compound; system; theory; remark; I 3d5/2 BE (vs. E_vac of the adsorbate-free surface, one-point calibration to experiment) [eV]
Si(100)-(2×1) with every dimer capped by one NH2 and one H, the NH2 groups aligned on one side of the row; "I atom (no bond to the surface; accepting 2 H bonds from N) of reacted SiH2I2 (split into H2ISi (on N) and I (with no bond to the surface)), coverage 0.85 per nm²"; r2SCAN ΔSCF on r2SCAN+rVV10 geometries; "its lab check passed, but had no case like this; other products may be lower"; 622.36